{"formula": "rearranged form of amorphous InGaZnO4 with OH, then modified (OH replaced by Br: 6.9 per nm²)", "case": "recoil ejection of InBr from the surface, kick along the outward normal to the group InBr as a whole, which has 3 In-O and 2 In-Br bonds to the surface and whose In lies 1.83 Å below the highest atom, 1.16 nm² cell at 0 K, one trajectory after a recoil of 8.896 eV, the departing fragment being the kicked atoms with any ligands that hung on them, less any that have broken away", "xc": "r2SCAN molecular dynamics", "remark": "a learned potential made the glass", "greatest force pulling the departing fragment back [eV/Å]": 3.40, "rise of the departing fragment at the greatest force [Å]": 1.05}